compound  symmetry  case  method  result
skutterudite cobalt triarsenide  Im-3  Cd interstitial (Cd_i)  the study of a defect (r²SCAN, against HSE06's band edges)  formation energy of the defect with the Fermi level at mid-gap, under growth conditions that favour it 1.07 eV; energy to form the interstitial from its elemental reservoir at a mid-gap Fermi level 0.97 eV
ordered InSb0.5As0.5  P-4m2  P interstitial (P_i)  the study of a defect (r²SCAN+rVV10, against HSE06's band edges)  formation energy of the defect with the Fermi level at mid-gap, under growth conditions that favour it 2.44 eV; energy to form the interstitial from its elemental reservoir at a mid-gap Fermi level 2.14 eV
rock-salt lead(II) selenide  -  Ni interstitial (Ni_i)  the study of a defect (r²SCAN+rVV10, against HSE06's band edges)  formation energy of the defect with the Fermi level at mid-gap, under growth conditions that favour it 1.39 eV; energy to form the interstitial from its elemental reservoir at a mid-gap Fermi level 1.39 eV
CuGaTeSe  I212121  Pd on the Ga site (Pd_Ga)  the study of a defect (r²SCAN+rVV10, against HSE06's band edges)  formation energy of the defect with the Fermi level at mid-gap, under growth conditions that favour it 1.32 eV
WZ indium(III) arsenide  -  C on the As site (C_As)  the study of a defect (r²SCAN, against HSE06's band edges)  formation energy of the defect with the Fermi level at mid-gap, under growth conditions that favour it 2.71 eV
HgGa4Sb4Te  R3m  Li interstitial (Li_i)  the study of a defect (r²SCAN, against HSE06's band edges)  formation energy of the defect with the Fermi level at mid-gap, under growth conditions that favour it 0.71 eV; energy to form the interstitial from its elemental reservoir at a mid-gap Fermi level -0.96 eV
stannite Cu2ZnSiTe4  I-42m  Ga interstitial (Ga_i)  the study of a defect (r²SCAN+rVV10, against HSE06's band edges)  formation energy of the defect with the Fermi level at mid-gap, under growth conditions that favour it 2.40 eV; energy to form the interstitial from its elemental reservoir at a mid-gap Fermi level 1.51 eV
ordered Ge0.5Si0.5O2  P3121  Be interstitial (Be_i)  the study of a defect (r²SCAN, against HSE06's band edges)  formation energy of the defect with the Fermi level at mid-gap, under growth conditions that favour it 1.79 eV; energy to form the interstitial from its elemental reservoir at a mid-gap Fermi level -1.49 eV
NiSi64  R-3m  interstitial O  the study of a defect (r²SCAN, against HSE06's band edges)  formation energy of the defect with the Fermi level at mid-gap, under growth conditions that favour it 1.53 eV; energy to form the interstitial from its elemental reservoir at a mid-gap Fermi level -3.00 eV
PrTeI  Pmmn  Si interstitial (Si_i)  the study of a defect (r²SCAN+rVV10, against HSE06's band edges)  formation energy of the defect with the Fermi level at mid-gap, under growth conditions that favour it 2.01 eV; energy to form the interstitial from its elemental reservoir at a mid-gap Fermi level 2.01 eV
In2AlP3  I-4m2  Cr on the In site (Cr_In)  the study of a defect (r²SCAN, against HSE06's band edges)  formation energy of the defect with the Fermi level at mid-gap, under growth conditions that favour it 1.42 eV; defect formation energy at mid-gap on the lowest-energy site under the most favorable growth conditions 1.42 eV
CdAsP  Pna21  Zn interstitial (Zn_i)  the study of a defect (r²SCAN, against HSE06's band edges)  formation energy of the defect with the Fermi level at mid-gap, under growth conditions that favour it 1.95 eV; energy to form the interstitial from its elemental reservoir at a mid-gap Fermi level 1.33 eV
La3YO6  R-3  Rb on the La site (Rb_La)  the study of a defect (r²SCAN, against HSE06's band edges, with one trapped carrier's self-interaction removed)  formation energy of the defect with the Fermi level at mid-gap, under growth conditions that favour it 0.38 eV
PdSiSe3  C2/m  Pd interstitial (Pd_i)  the study of a defect (r²SCAN+rVV10, against HSE06's band edges)  formation energy of the defect with the Fermi level at mid-gap, under growth conditions that favour it 1.36 eV; energy to form the interstitial from its elemental reservoir at a mid-gap Fermi level 0.84 eV
zinc(II) oxide  -  Tl on the Zn site (Tl_Zn)  the study of a defect (r²SCAN, against HSE06's band edges, with one trapped carrier's self-interaction removed)  formation energy of the defect with the Fermi level at mid-gap, under growth conditions that favour it 0.33 eV
SrO3  Aea2  Li on the Sr site (Li_Sr)  the study of a defect (r²SCAN, against HSE06's band edges, with one trapped carrier's self-interaction removed)  formation energy of the defect with the Fermi level at mid-gap, under growth conditions that favour it -0.17 eV